alpha-aluminum(III) oxide in R-3c, La replacing Al (La_Al), net spin 2 μB at charge +2 and 1 μB at charge +1 / DFT (r2SCAN) (remark: the carrier changes its orbital on the way; one charge would lose its carrier to a band; such barriers missed their lab check, and real ones can be far lower) / classical hole trapping barrier from configuration-coordinate potential energy curves, defect charge +1 before capture: 0.23 eV / activation barrier for capture of a hole at charge +1, Marcus model: 0.22 eV
gas-phase dissociative ionization e⁻ + MnCp(CO)(PF3) → Mn(CO)(PF3) + Cp⁺ + 2 e⁻ / PBE0-D3(BJ)//ωB97X-D3(BJ) (remark: not checked against measurements; a ground state's spin is unsure) / thermochemical threshold at 0 K: 11.85 eV
C in Fd-3m, Ga on C's site at the intrinsic stacking fault on (111), charge 0, with its carrier, as in a heavily doped crystal / HSE06 on r2SCAN geometries (VASP) (remark: not checked against measurements; the cell has little or no gap) / segregation energy at the site closest to the fault plane (negative = bound): -0.664 eV
bond scission in Mo(NH3)(PF3)4* to give Mo(NH3)(PF3)3* and PF3* on a β-Mo2N(001) slab terminated by Mo and N atoms / rev-vdW-DF2 (remark: this method puts whole depositions too far uphill) / surface reaction energy ΔE, each adsorbate in its own cell: -1.23 eV
monoclinic hafnium(IV) oxide, defect pair of the Li interstitial and Lu replacing Hf (Li_i–Lu_Hf), charge +1, spin 1/2, about C1 symmetry, nucleus: Lu with 7 O at 2.18 to 2.31 Å and 1 Li at 2.60 Å, part of the defect, 2.31 Å from the atom with the most spin / PBEsol on HSE06 geometries (remark: the isotropic part lacks core polarization) / isotropic ¹⁷⁵Lu hyperfine coupling a: -14.3 MHz / anisotropic ¹⁷⁵Lu hyperfine constant b (A∥ = a + 2b): 1.29 MHz
SiH3Cl* → SiH2Cl* + H* on the Si-terminated NiSi2(111) surface with 1.7 PF3/nm² preadsorbed, 1.15 nm² cell / harmonic transition-state theory on RPBE//rev-vdW-DF2 (remark: an adsorbed state may be short-lived) / log10 of the site-normalized backward rate constant in s⁻¹ at unit coverages, 300 °C: -0.2
(0001)-oriented β-Si3N4 with 6.0 NH2 and 6.0 NH surface species per nm², band of the umbrella of CH3 bonded to C (6 modes per cell) at the reacting site after the step N-H* + Mo(NtBu)2(NMe2)2 → N-Mo(NtBu)2(NMe2)* + HNMe2, 1.5 nm² cell / r2SCAN+rVV10 (remark: not checked against measurements; the product may have lower forms) / integrated IR absorption intensity per cell, polarised along the surface normal: 13 km/mol
α-cristobalite SiO2(101) with 4.9 single Si-OH groups per nm², reaction O-WF5* + N2H4 → O-WF4(NHNH2)* + HF (co-reactant's ligand exchange; following O-H* + WF6 → O-WF5* + HF; the grafted W is bonded to one O of the surface), 1.63 nm² cell / transition-state theory on ωB97M-V//r2SCAN+rVV10 (remark: r2SCAN+rVV10 missed its lab check on barriers; a higher saddle may lie on the way; a lower path may exist) / base-10 logarithm of the rate constant (s⁻¹) at 300 °C, with the adsorbed state as the initial state: 0.0 / base-10 logarithm of the rate constant (s⁻¹) at 400 °C, with the adsorbed state as the initial state: 1.6
pristine (-111) facet of m-ZrO2, C atom (in C6H18N3Zr; bonded to 3 H and N; C-N 1.46 Å) of reacted Zr(NMe2)4 (split into C6H18N3Zr (on O and Zr) and C2H6N (on Zr)), coverage 0.75 per nm² / r2SCAN ΔSCF on r2SCAN+rVV10 geometries (remark: not checked against measurements; other products may be lower) / C 1s core-level shift (CLS) vs. gas-phase Zr(NMe2)4 C bonded to 3 H and N, mean of 8 alike atoms: -0.93 eV / initial-state part of the C 1s shift (relative to C bonded to 3 H and N in gaseous Zr(NMe2)4, a mean over 8 such atoms): 0.33 eV / C 1s CLS, final-state part, vs. C bonded to 3 H and N in Zr(NMe2)4(g), 8-atom average of such atoms: -1.26 eV
pristine MgO (100) facet, surface O atom (bonded to 4 Mg, and to Mo of the adsorbate; 0.5 Å above the adsorbate-free surface's top heavy atom) beside intact adsorbed MoF6, coverage 0.71 per nm² / r2SCAN+rVV10 (remark: a bond of the surface opens) / O-Mg bond distance: 2.28 Å / distance from surface O to the bonded Mo atom of the adsorbate: 1.92 Å
aluminium nitride, defect pair of Ti replacing Al and Sc replacing Al (Ti_Al–Sc_Al), in its lowest form at each charge / DFT (r2SCAN) (remark: not checked against measurements) / P_min (q = 0), lowest principal value of the elastic dipole tensor P_ij (P > 0 for expansion): 8.0 eV / intermediate eigenvalue of the elastic dipole tensor in charge state 0 (positive for lattice expansion): 18.2 eV / highest principal component of the elastic dipole tensor, P_max (charge state 0, positive for expansion of the host): 19.9 eV
B-Gd codoped zincblende AlN with 8.33% and 8.33% of the cations replaced, respectively, stress-free, one quasi-random Al40B4Gd4N48 cell / DFT (r2SCAN) (remark: not checked against measurements) / energy relative to the wurtzite-type (B4) structure: 51.0 meV per formula unit